First-principles data

the intermediate in the aqueous cleavage of the Si-C bond of SiF3-CH2OH (a cluster model of a low-k film, as made or after a plasma) by HF, 3 further explicit waters, etchant at 1 mol/L, associative path; at this point: adduct
functional: B3LYP-D4/C-PCM
Si–C distance to the leaving group: 1.890 Å

the gas-phase protolysis SiCl(CH3)2(N(CH3)2) + HCl → SiCl2(CH3)(N(CH3)2) + CH4
functional: ωB97X-D3(BJ)
reacting Si-C bond length in reactant 1: 1.86 Å
Mayer's bond order for the reacting silicon-carbon bond in the first-listed reactant: 1.16
Hirshfeld charge of Si in the first reactant: 0.40 e
r(H-Cl) for the reacting bond of reactant 2: 1.28 Å
second-reactant Mayer bond order for the H–Cl bond that undergoes reaction: 0.99

transition state of the gas-phase reaction Hf(CH3)2Cp2 + SiCl(OSiH3)3 → Hf(CH3)2CpCl + Si(OSiH3)3(cyclo[CHCHCHCHCH]), singlet path, step 2 of 2; second reactant: a molecular model of a chloride; surface modeled: silica
functional: ωB97X-D3(BJ)
r(Si–C) for the bond made in the reaction: 1.89 Å
MBO(Si–C) for the bond formed during the reaction: 0.82

first transition state in the aqueous cleavage of the Si-C bond of Si(OH)2-CH2 in the ring Si(OH)2CH2(SiH2CH2)2 (a cluster model of SiC or SiCO) by HF, 3 further explicit waters, etchant at 1 mol/L, associative path; at this point: Si-F forms and 2 H transfers
functional: B3LYP-D4/C-PCM
Si–C distance to the leaving group: 1.872 Å
absolute value of the imaginary frequency: 113 cm-1
forming Si–F bond distance: 2.224 Å
entering group–reaction centre–leaving group angle: 81 deg

reactant complex of the gas-phase reaction Hf(CH3)2Cp2 + Si(OH)3(Si(OH)3) → Hf(Si(OH)3)(CH3)Cp2 + Si(OH)3(CH3), singlet; second reactant: a molecular model of an oxygen vacancy, which is an Si-Si bond; surface modeled: silica
functional: ωB97X-D3(BJ)
r(Si–C) for the bond made in the reaction: 3.75 Å
MBO(Si–C) for the bond formed during the reaction: 0.00

second transition state in the aqueous cleavage of the Si-C bond of Si(OH)F2-CH2SiH3 (a cluster model of SiC or SiCO) by water (helped by ethylenediamine), 3 further explicit waters, etchant at 1 mol/L, associative path; at this point: Si-C breaks and 2 H transfers
functional: B3LYP-D4/C-PCM
Si–C distance to the leaving group: 2.763 Å
absolute value of the imaginary frequency: 196 cm-1

first transition state in the aqueous oxidation of the Si-C bond of Si(OH)F2-CH3 (a cluster model of a low-k organosilicate) by H2O2 with F⁻, 3 further explicit waters, etchant at 1 mol/L, its parts already together, multistep oxidation; at this point: Si-O forms and H transfer
functional: B3LYP-D4/C-PCM
Si–C distance to the leaving group: 1.856 Å
absolute value of the imaginary frequency: 62 cm-1
forming Si–O bond distance: 2.081 Å
entering group–reaction centre–leaving group angle: 84 deg

saddle point for the gas-phase Ga(C₂H₅)₃ + SiCl(CH₃)₃ → Ga(C₂H₅)₂Cl + Si(CH₂CH₃)(CH₃)₃ ligand-exchange reaction, singlet path
functional: ωB97X-D3(BJ)
forming Si–C bond length: 2.46 Å
MBO of the forming Si–C bond: 0.37

metathesis reaction Si(CH₃)₃(OCH₃) + Al(CH₃)₃ → Si(CH₃)₄ + Al(CH₃O)(CH₃)₂ in the gas phase
functional: ωB97X-D3(BJ)
new Si–C bond length in the first product: 1.88 Å
Mayer bond order of the new Si-C bond in the first product: 1.12
Si Hirshfeld charge (first product): 0.39 e
length of the newly formed Al–O bond in the second product: 1.70 Å
Mayer bond order of the second product's new aluminum–oxygen bond: 1.14
Hirshfeld partial charge q(Al) in the second product: 0.62 e

second intermediate in the aqueous cleavage of the Si-C bond of SiF3-C6H5 (a cluster model of a low-k film, as made or after a plasma) by OH⁻, 3 further explicit waters, etchant at 1 mol/L, associative path; at this point: adduct
functional: B3LYP-D4/C-PCM
Si–C distance to the leaving group: 1.920 Å

saddle point for the gas-phase SiCl(CH₃)₃ + GeH₄ → SiHCl(CH₃)₂ + GeH₃CH₃ ligand-exchange reaction, singlet path
functional: ωB97X-D3(BJ)
length of the breaking Si–C bond: 2.11 Å
Mayer bond index of the breaking Si···C bond: 0.65
length of the breaking Ge–H bond: 1.90 Å
Mayer bond index of the breaking Ge···H bond: 0.29
forming Si–H bond length: 1.62 Å
MBO of the forming Si–H bond: 0.58

first transition state in the aqueous cleavage of the Si-C bond of SiF3-C2H5 (a cluster model of a low-k film, as made or after a plasma) by F⁻, 3 further explicit waters, etchant at 1 mol/L, associative path; at this point: Si-F forms and Si-O forms
functional: B3LYP-D4/C-PCM
Si–C distance to the leaving group: 1.862 Å
absolute value of the imaginary frequency: 93 cm-1